* amorphous InGaZnO4, O atom (bonded to 4 In; 2.89 Å from the defect) at an O vacancy holding one H (charge +1; as H on metal; the missing O was bonded to 1 In, 1 Ga and 1 Zn; nearest metals In at 1.9 Å, Ga at 2.3 Å, Zn at 2.4 Å, In at 2.8 Å and In at 3.4 Å): DFT-r2SCAN (remark: not checked against measurements; a learned potential made the glass; without the cell's charged background, about 0.2 eV higher per unit of positive charge; with the core hole its sign may differ) initial-state ΔBE(O 1s) vs. the O mean in the defect-free film 0.06 eV, initial-state chemical shift of the O 1s XPS binding energy from the same atom's defect-free value -0.36 eV